When a surface Si atom (bonded to 3 Si, and to F of the adsorbate; 0.5 Å below the adsorbate-free surface's top heavy atom) beside intact adsorbed SiMe3F on clean Si(100)-p(2×2) surface with asymmetric dimers (coverage 0.85 per nm²) is calculated with r²SCAN ΔSCF on r²SCAN+rVV10 geometries (remark: its lab check passed, but had no case like this; at best metastable, as a reacted form is lower), the Si 2p3/2 core-level binding energy (CLBE, from the surface's pre-adsorption vacuum level, aligned to one measured peak) is 105.31 eV, the binding energy offset of the silicon 2p3/2 photoemission peak from the substrate's own peak is 1.06 eV, the initial-state term of ΔE<sub>B</sub>(Si 2p3/2) relative to the substrate line is 1.01 eV and the Si 2p3/2 core-level shift from the substrate line (final-state part only) is 0.05 eV.